Calculated properties

formula; space group; case; functional; remark; result
PtAl2 (platinum dialuminide); Fm-3m, no. 225; manganese impurity atoms dissolved, rich limits from the elemental reference phases or the onset of spontaneous vacancy formation, neglecting secondary compound phases; optB86b-vdW on r²SCAN geometries; the same calculation in r2SCAN missed its lab check; "equilibrium activation energy of diffusion by Al vacancies, from its most stable site (Pt-rich) 1.91 eV; equilibrium activation energy of diffusion by Al vacancies, from its most stable site (Al-rich) 4.12 eV"
pristine Ir(111); -; "F atom (bonded to S; F-S 1.67 Å; one of 2 alike) of intact adsorbed SF4, adsorbed at a surface density of 0.98 × 10¹⁴ per cm²"; RPBE ΔSCF on r²SCAN+rVV10 geometries; "not checked against measurements; at best metastable, as a reacted form is lower"; core-level F 1s binding-energy shift (relative to F bonded to S in gaseous SF4, F-S 1.66 Å, after adding the adsorbate-free surface's work function) -2.63 eV
Li adatom on freestanding monolayer 1T-HfS2; -; -; rev-vdW-DF2; "depends on the cell's size; not checked against measurements"; formation energy when neutral (from bcc Li) -1.31 eV
displacement of 2 H2O from [Co(H2O)6]²⁺(aq) by C5HF6O2⁻(aq) to form [Co(C5HF6O2)(H2O)4]⁺(aq); -; ligand, in any protonation state: hexafluoroacetylacetonate; PBE0-D3(BJ)/SMD//B3LYP-D4 with 12 explicit outer waters; "the same calculation in ωB97M-V/SMD missed its lab check; the method's mean absolute error on like measurements is 3.3 log units"; log10 of the binding constant at 25 °C 7.6
bare rutile TiO2(110); -; ordered monolayer of the thiol C11H22S (R-SH → RS* + H*, R = undec-10-enyl, H* on a surface anion), 5.23 molecules per nm², 2 per cell; r²SCAN+rVV10 on rev-vdW-DF2 geometries; "this kind of calculation missed its lab check; sensitive to the slab's thickness; such changes were mostly too negative; not every molecule is bonded to the surface; protons moved, so the layer isn't quite the equation's product"; change in work function on coating (the step in the vacuum level, with no band bending) -0.51 eV
4H-carborundum; -; complex formed by a substitutional magnesium impurity at the silicon site and interstitial carbon, at the k site of the Si sublattice, magnetization 0 μB (charge state +2) and 1 μB (charge state +1), metastable geometry in charge state +1; HISS; "the same atoms are lower as another defect; such barriers missed their lab check, and real ones can be far lower"; "Marcus capture barrier (electron capture at charge +2) 1.21 eV; classical capture barrier from the configuration-coordinate curves (hole capture at charge +1) 0.17 eV; Marcus capture barrier (hole capture at charge +1) 0.12 eV"
a-Hf0.5Zr0.5O2/a-SiO2 stack; -; "Si atom (bonded to 4 O at 1.57 to 1.73 Å; 2.1 Å from the defect's centre; 1.6 Å into the amorphous SiO2 from the interface) at an O vacancy (charge +2; 3.1 Å into the amorphous SiO2 from the interface) in a stack"; HSE06 ΔSCF; "atoms' shifts narrowly missed their lab check; one small model of the interface; includes a wider rearrangement of the stack; the frozen core made Si's shifts 12% too large in test molecules"; core-level Si 2p binding-energy shift (relative to the mean line inside the amorphous SiO2 without the defect) 0.76 eV
bare Al(111); -; "C atom (in CO; bonded to O, and to Al of the surface) of the adsorbed product of the step CoCp(CO)2 → Co(C5H5)(CO)* + CO*, coverage 0.91 per nm²"; PBEsol ΔSCF on r²SCAN+rVV10 geometries; "not checked against measurements; the product may have lower forms"; core-level C 1s binding-energy shift (relative to C bonded to O and Co in gaseous CoCp(CO)2, after adding the adsorbate-free surface's work function) -3.02 eV
diamond (carbon); -; substitutional silver, charge +2, spin 1/2, about C3v symmetry, nucleus: C with 4 C at 1.52 to 1.54 Å, 5.45 Å from the atom with the most spin, mean of 3 alike; DFT-HSE06; -; "isotropic ¹³C hyperfine coupling a 5.58 MHz; axial ¹³C hyperfine coupling b (A∥ = a + 2b) 0.98 MHz; net spin on the atom (in its Voronoi cell) 0.007 electrons; net s spin on the atom (in its PAW sphere) 0.001 electrons; net p spin on the atom (in its PAW sphere) 0.004 electrons"
intermediate in the aqueous oxidation of the Ge-Ge bond of GeH(GeH3)(OH)-GeH3 (a cluster model of germanium) by peracetic acid with HF; -; "3 further explicit waters, etchant at 1 mol/L, its parts already together, multistep oxidation; at this point: adduct"; ωB97M-V/SMD//B3LYP-D4; -; "Ge-Ge Wiberg bond order (bond to the leaving group) 0.97; intrinsic atomic orbital charge on the central Ge 0.51 e; intrinsic atomic orbital charge on the leaving Ge 0.28 e"
decomposition of chemisorbed or physisorbed CH3N(CH2)CH2CH2N(CH3)CH3 to surface-bound CH3N(CH3)CH2CH2N(CH2)CH2 and H on Co/Si-terminated CoSi2(110); -; -; rev-vdW-DF2; not checked against measurements; reaction energy (each species adsorbed separately) 0.19 eV
polar Pca2₁ HfO2 containing Sr on 6.25% of cation sites together with compensating O-site vacancies on 3.12% of O sites; -; biaxially strained (+2%) (001) film, single Hf30Sr2O62 SQS, coherent polarization reversal, O-crossing path through Pbcm (cation planes traversed); DFT-r2SCAN; not checked against measurements; "switching barrier 161.4 meV per formula unit; energy of the reversed state relative to the start, with the dopants left in place 0.0 meV per formula unit; spontaneous polarization (half the charge switched along c) 68.4 μC/cm²"
rutile tin(IV) oxide; -; substitutional iridium impurity at the tin site, spin magnetic moments of 1 and 2 μB in charge states +2 and +1, respectively; DD-r²SCAN; such values missed their lab check; "vertical emission energy if radiative (electron capture at charge +2) 2.63 eV; vertical photoionization energy (hole release from charge +2) 1.36 eV"
RuSi; Pm-3m; in shear on (123) along [-1-11], other stresses relaxed; RPBE; past the first instability in r2SCAN; "true shear stress (at 17.5% shear strain) 16.5 GPa; true shear stress (at 21% shear strain) 16.5 GPa; true shear stress (at 24.5% shear strain) 16.0 GPa"
wurtzite-structure Al0.75Sc0.25N containing 4.17 at.% magnesium and 4.17 at.% hafnium relative to total cations; -; zero stress, single Al32Sc12Hf2Mg2N48 SQS, lowest-energy unconstrained switching path found, 48 f.u. reversed; HSE06 on r²SCAN+rVV10 geometries; not checked against measurements; switching barrier 65.5 meV per formula unit
product complex of the gas-phase ligand exchange Sb(N(CH3)2)3 + BH3 → SbH(N(CH3)2)2 + BH2N(CH3)2; -; spin multiplicity 1; r²SCAN-D4//ωB97X-D3(BJ); not checked against measurements; enthalpy at 298 K relative to the separated reactants -224.6 kJ/mol